First-principles data

Y8O3N3 [C222]
functional: r2SCAN
electronic density of states near the Fermi level (within about 0.4 eV): 0.518 states/eV per atom
mixing energy relative to Y4N3 and Y4O3 in the I4/mmm structure: -16.34 meV per atom

trigonal Cs3ClBr2 [P-3m1, trigonal]
functional: HISS
calculated Eg: 6.05 eV